| Formula | Space group | System | Functional | Remark | Result |
|---|---|---|---|---|---|
| NiSi (nickel monosilicide) | Pnma, #62 | carbon-on-silicon substitution (C$_{\mathrm{Si}}$) | RPBE + defect scattering theory | not checked against measurements | direction-averaged residual resistivity per atomic percent in the dilute limit 9.59 μΩ cm per at.% |
| PtSi | Pnma | Al on Si's site | r2SCAN + defect scattering theory | not checked against measurements; the crystal distorts easily, so it may depend on the cell | direction-averaged residual resistivity per atomic percent in the dilute limit 2.56 μΩ cm per at.% |
| Al | Fm-3m | In on Al's site | RPBE + defect scattering theory | - | residual resistivity per atomic percent in the dilute limit 0.250 μΩ cm per at.% |
| Al3Sc | Pm-3m | Cr on Sc's site | r2SCAN + defect scattering theory | not checked against measurements | residual resistivity per atomic percent in the dilute limit 13.8 μΩ cm per at.% |
| IrAl | Pm-3m | Cl on Al's site | r2SCAN + defect scattering theory | not checked against measurements; may not be converged with the cell's size; spin-orbit coupling would change it | residual resistivity per atomic percent in the dilute limit 21.0 μΩ cm per at.% |
| CoSi$_2$ (cobalt disilicide) | Fm$\bar{3}$m, #225 | hafnium in an interstitial position (Hf$_{\mathrm{i}}$) | r2SCAN + defect scattering theory | not checked against measurements | residual resistivity per atomic percent in the dilute limit 5.80 μΩ cm per at.% |
| ZrSi$_2$ (zirconium disilicide) | Cmcm, #63 | germanium-on-silicon substitution (Ge$_{\mathrm{Si}}$), 4c Si position, closest atom Si at 2.39 Å | LAK + defect scattering theory | not checked against measurements | direction-averaged residual resistivity per atomic percent in the dilute limit 0.287 μΩ cm per at.% |
| CuAl | C2/m, #12 | magnesium-on-copper substitution (Mg$_{\mathrm{Cu}}$), Cu site, Wyckoff position 4i, nearest neighbor Al at 2.38 Å, β = 125° | LAK + defect scattering theory | not checked against measurements | direction-averaged residual resistivity per atomic percent in the dilute limit 2.18 μΩ cm per at.% |
| CoSi (cobalt monosilicide) | P2$_1$3, #198 | zirconium-on-silicon substitution (Zr$_{\mathrm{Si}}$) | LAK + defect scattering theory | not checked against measurements; only the initial slope, as a whole at.% may add far less | residual resistivity per atomic percent in the dilute limit 254 μΩ cm per at.% |
| Ag | Fm-3m | off-center O on Ag's site | r2SCAN + defect scattering theory | - | residual resistivity per atomic percent in the dilute limit 7.25 μΩ cm per at.% |
| RuSi | Pm-3m | Ru on Si's site | RPBE + defect scattering theory | not checked against measurements | residual resistivity per atomic percent in the dilute limit 24.4 μΩ cm per at.% |
| LuSi (lutetium monosilicide) | Cmcm, #63 | off-center N on the Si site | r2SCAN + defect scattering theory | not checked against measurements | direction-averaged residual resistivity per atomic percent in the dilute limit 60.7 μΩ cm per at.%; residual resistivity increase per at.% of defects along [100], dilute limit 95.6 μΩ cm per at.%; b-axis residual resistivity per atomic percent in the dilute limit 71.1 μΩ cm per at.%; c-axis residual resistivity per atomic percent in the dilute limit 15.6 μΩ cm per at.% |